{"compound": "non-crystalline In-Zn oxide of metal composition In:Zn = 1:5", "system": "Zn atom (bonded to 5 O; 2.50 Å from the defect) at interstitial H (charge -1; as a hydroxyl; nearest metals Zn at 2.4 Å, Zn at 2.5 Å, Zn at 2.5 Å, Zn at 2.5 Å and Zn at 2.6 Å)", "method": "r²SCAN", "remark": "such values missed their lab check; a learned potential made the glass; it may ionize in a larger cell; metals trap two of the electrons, and in HSE06 such forms are almost never as stable as charge +1", "⁶⁷Zn quadrupole coupling constant (C_Q) [MHz]": 16.9, "electric-field-gradient (EFG) asymmetry η": 0.68}
{"compound": "non-crystalline Ga-Zn oxide of metal composition Ga:Zn = 1:5", "system": "Zn atom (bonded to 3 O and 1 H; to 4 O without the defect; 1.66 Å from the defect) at an O vacancy holding one H (charge +1; as H on metal; the missing O was bonded to 4 Zn; nearest metals Zn at 1.7 Å, Zn at 2.1 Å, Zn at 2.7 Å, Zn at 2.7 Å and Ga at 3.2 Å)", "method": "HSE06 on r2SCAN geometries", "remark": "such values missed their lab check; a learned potential made the glass", "⁶⁷Zn quadrupole coupling constant (C_Q) [MHz]": 18.0}